Computed values

TiPdSe2 (C2/m, #12) by r²SCAN+rVV10 → V/N 21.7 A^3/atom
LaCu2Ga (P63/mmc) by r2SCAN meta-GGA → V/N 19.5 A^3/atom